Within HSEsol, tetragonal yttrium scandium indium nitride (YSc₇In₄N₁₂) in I4mm (remark: doubtful: it includes the strain energy of another functional's geometry) is found to have an enthalpy of mixing ΔH_mix from the P4/mmm end members Sc₂InN₃ and Y₂InN₃ of 15.86 meV/atom.